DFT results

zinc-blende SiGe, point defect In_Si, doped with 6.25% indium
functional: DFT (PBEsol)
lattice constant a: 5.571 Å
mean distance from the doped site to its 4 nearest neighbours: 2.561 Å
change in volume per atom: 1.691 %

rock-salt silver(I) chloride
functional: LAK
computed widest gap near the Fermi level: 1.811 eV
computed gap between filled and empty levels: 1.811 eV
observed: band gap 3.2 eV (rock-salt, 300 K, indirect)

tetragonal protactinium dicarbide(001) slab (space group I4/mmm), 6.1 Å thin film
functional: DFT-LDA
work function: 4.40 eV

AlPS4 (space group I-4), (100) surface, 11.1 Å film
functional: DFT-LDA
ionization energy: 6.61 eV

monoclinic GeSi7 (space group Pm), point defect Ga_Si (site 7 of 7), 1 out of 28
functional: r2SCAN meta-GGA
substitution energy: 0.47 eV

monoclinic indium monosulfide (space group C2/m), atomically thin sheet, 2 layers thick
functional: PBEsol+D3
electron affinity: 3.88 eV

tetragonal strontium magnesium tungstate
functional: SevenNet-l3i5 (machine-learned potential)
volume: 12.9 Å³ per atom

trigonal HfWCN (space group P3m1), neutral point defect V_N, 36-atom cell, chemical potentials of the pure elements
functional: DFT (PBE)
formation energy: 3.36 eV